Simulation summary

formula	symmetry	theory	mean Bader charge (Ru) [e]	mean Bader charge (Cu) [e]	mean Bader charge (Ga) [e]
tetragonal Ru₄CuGa₅	#123	DFT-r2SCAN	-0.60	-0.13	0.50